Computed values

formula & system & functional & remark & lattice constant (fixed at the monolayer value) [Å] & change in the electrostatic potential discontinuity, top-side minus bottom-side vacuum [mV] & magnitude of ΔP_2D/2 on switching (out-of-plane dipole per unit area) [pC/m] \\
\hline
bilayer of GaSe-type In2SeTe (Se-In-In-Te from the bottom) sliding from AbbA BccB to AbbA CaaC stacking & sites lettered from the bottom, anions in capitals & optB86b-vdW & not checked against measurements & 4.169 & 35.3 & 0.156 \\